monoclinic V15AgC8 (space group Cm), dilute Ag impurity by r2SCAN → solution energy E_sol of the solute 3.53 eV, dopant solution energy at the solubility limit 3.53 eV, impurity relaxation volume Ω_rel 4.5 Å³, dopant–vacancy binding energy 1.67 eV
Co7PdSi16 (space group Fm-3m), dilute Pd solute by r2SCAN → solution energy E_sol of the solute -0.73 eV, dopant solution energy at the solubility limit 0.30 eV, impurity relaxation volume Ω_rel 8.3 Å³
Ta24W7Ge (space group Fm-3m), dilute Ge solute by r2SCAN (remark: with the Ge on Ta) → solution energy E_sol of the solute -0.42 eV, dopant solution energy at the solubility limit 0.86 eV, impurity relaxation volume Ω_rel -2.8 Å³
triclinic La27MgIr17 (space group P1), dilute Mg impurity by r2SCAN (remark: with the Mg on La) → solution energy E_sol of the solute -0.57 eV, dopant solution energy at the solubility limit -0.21 eV, impurity relaxation volume Ω_rel -5.7 Å³, dopant–vacancy binding energy -0.03 eV
cubic W24Mo7Ge (space group Fm-3m), dilute Ge impurity by r2SCAN (remark: with the Ge on W) → solution energy E_sol of the solute 0.71 eV, dopant solution energy at the solubility limit 1.29 eV, impurity relaxation volume Ω_rel -1.5 Å³, dopant–vacancy binding energy 0.46 eV
cubic W7Mo24Cr (space group Fm-3m), dilute Cr impurity by r2SCAN (remark: with the Cr on Mo) → solution energy E_sol of the solute 0.60 eV, dopant solution energy at the solubility limit 0.60 eV, impurity relaxation volume Ω_rel -3.8 Å³, dopant–vacancy binding energy 0.04 eV
triclinic Zr48Si15Bi (space group P1), dilute Bi impurity by r2SCAN → solution energy E_sol of the solute -1.15 eV, dopant solution energy at the solubility limit 0.33 eV, impurity relaxation volume Ω_rel 13.9 Å³, dopant–vacancy binding energy -0.01 eV
tetragonal Nb7InGa24 (space group P4/mmm), dilute In impurity by r2SCAN (remark: with the In on Ga) → solution energy E_sol of the solute 0.47 eV, dopant solution energy at the solubility limit 0.47 eV, impurity relaxation volume Ω_rel 7.0 Å³, dopant–vacancy binding energy 0.15 eV
Nb48FeSi15 (space group P1), dilute Fe solute by r2SCAN → solution energy E_sol of the solute 0.80 eV, dopant solution energy at the solubility limit 0.86 eV, impurity relaxation volume Ω_rel -0.8 Å³, dopant–vacancy binding energy 0.10 eV
monoclinic Pt15SiB16 (space group Cm), dilute Si impurity by r2SCAN (remark: with the Si on B) → solution energy E_sol of the solute -0.19 eV, dopant solution energy at the solubility limit 1.26 eV, impurity relaxation volume Ω_rel 7.1 Å³, dopant–vacancy binding energy 0.36 eV
monoclinic VPd15B8 (space group Cm), dilute V impurity by LDA → solution energy E_sol of the solute 0.81 eV, dopant solution energy at the solubility limit 2.98 eV, impurity relaxation volume Ω_rel -0.5 Å³, dopant–vacancy binding energy 0.28 eV
trigonal Ru15B24P (space group P3m1), dilute P impurity by r2SCAN (remark: with the P on B) → solution energy E_sol of the solute 0.55 eV, dopant solution energy at the solubility limit 1.42 eV, impurity relaxation volume Ω_rel 7.5 Å³, dopant–vacancy binding energy 0.42 eV
CrTi15N16 (space group Im-3m), dilute Cr solute by PBEsol → solution energy E_sol of the solute 0.09 eV, dopant solution energy at the solubility limit 0.52 eV, impurity relaxation volume Ω_rel -1.8 Å³, dopant–vacancy binding energy 0.00 eV
Pt15CdSi24 (space group P3m1), dilute Cd solute by r2SCAN (remark: with the Cd on Si) → solution energy E_sol of the solute -0.25 eV, dopant solution energy at the solubility limit -0.21 eV, impurity relaxation volume Ω_rel 6.3 Å³, dopant–vacancy binding energy -0.16 eV
tetragonal MgPt15Si8 (space group I-4m2), dilute Mg impurity by r2SCAN (remark: with the Mg on Si) → solution energy E_sol of the solute -1.28 eV, dopant solution energy at the solubility limit 0.64 eV, impurity relaxation volume Ω_rel 4.0 Å³, dopant–vacancy binding energy -0.23 eV
trigonal W5InB18 (space group P3m1), dilute In impurity by r2SCAN → solution energy E_sol of the solute 4.60 eV, dopant solution energy at the solubility limit 4.60 eV, impurity relaxation volume Ω_rel 7.4 Å³